We ran a mean-field microkinetic model on RPBE//rev-vdW-DF2 (worse than guessing on published processes) on thermal ALD of ZrSi2 on Si-terminated ZrSi2(021) (axes c < a < b) from Zr(N(CH3)2)3Cp, then SiH3Cl (doses: 10 Pa for 2 s then 100 Pa for 10 s, with 5 s purges) (remark: this model missed its lab check; the model has no sink for the precursor's carbon, so any that stays limits growth; no growth of ZrSi2; that may be false, as this functional puts deposition too far uphill) and found that its net Si growth per cycle (100 °C) is 0.00 atoms/nm², its net Zr growth per cycle (100 °C) is 0.00 atoms/nm², its net Si growth per cycle (200 °C) is 0.00 atoms/nm², its net Zr growth per cycle (200 °C) is 0.00 atoms/nm², its net Si growth per cycle (300 °C) is 0.00 atoms/nm² and its net Zr growth per cycle (300 °C) is 0.00 atoms/nm². We ran a mean-field microkinetic model on optB88-vdW//rev-vdW-DF2 (worse than guessing on published processes) on Ti(C6H6)2-then-SiH3CH3 thermal ALD of TiSi2 on Si/Ti-terminated C54 TiSi2(131) (a < b < c) (doses: 10 Pa for 2 s then 100 Pa for 10 s, with 5 s purges) (remark: this model missed its lab check; the model has no sink for the precursor's carbon, so any that stays limits growth; saturation is unsure, as dense layers rebuild the surface; no growth of TiSi2, with solid SiC favoured; that may be false, as this functional puts deposition too far uphill) and found that its net Si growth per cycle (400 °C) is 0.00 atoms/nm² and its net Ti growth per cycle (400 °C) is 0.00 atoms/nm². When Ti5Si3 thermal ALD (Ti(N(CH3)2)4 pulse, then SiH2I2 pulse) on the Si/Ti-terminated (0001) face of Ti5Si3 (doses: 10 Pa for 2 s then 100 Pa for 10 s, with 5 s purges) is calculated with a mean-field microkinetic model on optB88-vdW//rev-vdW-DF2 (worse than guessing on published processes) (remark: this model missed its lab check; the model has no sink for the precursor's carbon, so any that stays limits growth; no growth of Ti5Si3; that may be false, as this functional puts deposition too far uphill), the net Si growth per cycle (100 °C) is 0.00 atoms/nm² and the net Ti growth per cycle (100 °C) is 0.00 atoms/nm². When thermal TiSi ALD on Si-terminated TiSi(210) (b < c < a) using a Ti(C6H6)2/SiH3Cl pulse sequence (doses: 10 Pa for 2 s then 100 Pa for 10 s, with 5 s purges) is calculated with a mean-field microkinetic model on RPBE//rev-vdW-DF2 (worse than guessing on published processes) (remark: this model missed its lab check; the model has no sink for the precursor's carbon, so any that stays limits growth; no growth of TiSi; that may be false, as this functional puts deposition too far uphill), the net Si growth per cycle (100 °C) is 0.00 atoms/nm², the net Ti growth per cycle (100 °C) is 0.00 atoms/nm², the net Si growth per cycle (200 °C) is 0.00 atoms/nm², the net Ti growth per cycle (200 °C) is 0.00 atoms/nm², the net Si growth per cycle (300 °C) is 0.00 atoms/nm² and the net Ti growth per cycle (300 °C) is 0.00 atoms/nm².